Computed values

Ag₄AuPd₃Sc₄ [Imm2, #44] was studied in SevenNet-l3i5 (machine-learned potential), where its volume per atom equals 18.4 Å3/atom.